Calculated properties

L21 TmPd₂In | r2SCAN | electron occupation of the 5d subshell per thulium atom: 2.0 | Tm 5d-band center vs. EF (occupied states): -2.93 eV | electron occupation of the 4d subshell per palladium atom: 9.3 | Pd 4d-band center vs. EF (occupied states): -3.29 eV | electron occupation of the 5s subshell per indium atom: 1.1 | In 5s-band center vs. EF (occupied states): -6.14 eV
Sr₃Ga₂Ge₂ in Immm, No. 71 | r2SCAN | electron occupation of the 4s subshell per gallium atom: 1.2 | Ga 4s-band center vs. EF (occupied states): -6.86 eV | electron occupation of the 4p subshell per gallium atom: 2.6 | Ga 4p-band center vs. EF (occupied states): -2.80 eV | electron occupation of the 4s subshell per germanium atom: 1.5 | Ge 4s-band center vs. EF (occupied states): -8.37 eV
V₃W₃Al₂ in R32, No. 155 | r2SCAN | absolute value of the spin moment μS at the V site (SOC included): 0.26 μ_B | total spin mag. moment incl. SO coupling: 0.86 μB per formula unit
C₁₂H₇CuN₆O₂ in P2₁, No. 4 | r2SCAN+rVV10 shifted to the HSE06 gap | long-wavelength limit of the optical refractive index n∞: 1.92 | ε∞: 3.68 | n(589 nm): 2.22 | birefringence in the long-wavelength limit: 0.077 | birefringence at a wavelength of 589 nm: 0.368 | photon energy at which the direct absorption coefficient reaches 1 μm⁻¹: 2.47 eV
Cu₃S₂ in P4̄2₁m, No. 113 | r2SCAN | ρλ product along the least favorable axis: 30.0 ×10⁻¹⁶ Ω m² | degree of spin polarization of the current: -2 %
HfZr₂InB in P4/mmm, No. 123 | r2SCAN | Zr quadrupolar coupling magnitude: 106 MHz | highest zero-field quadrupole resonance frequency of the Zr nuclei: 31.9 MHz | indium electric field gradient (Vzz): -1.05 ×10²¹ V/m² | ηQ(In): 0.00 | In quadrupolar coupling magnitude: 19.6 MHz | highest zero-field quadrupole resonance frequency of the In nuclei: 3.26 MHz
YIn₂Al in P4/mmm, No. 123 | r2SCAN | electron occupation of the 3p subshell per aluminum atom: 1.9 | Al 3p-band center vs. EF (occupied states): -3.10 eV
RbAgCu2Cl4 in I222 | r2SCAN+rVV10 | electron effective mass: 0.57 mₑ